First-principles data

formula; symmetry; system; method; result
tetragonal AgZn3O4; No. 136; double counting: following, bands: r2scan, kelvin: 600; r2SCAN+DMFT at 600 K, paramagnetic; "paramagnetic bandgap Eg calculated with DMFT 0.0 eV; DFT+DMFT mass enhancement factor 1.16; DMFT Sommerfeld coefficient per mole of formula units 5.8 mJ/(mol K²); largest screened local moment along one axis from paramagnetic DMFT 0.12 μB; max. local √⟨m_z²⟩ (DMFT) 0.54 μB"
Na2Li2AgCl5; Immm; -; HSE06; calculated bandgap energy 4.27 eV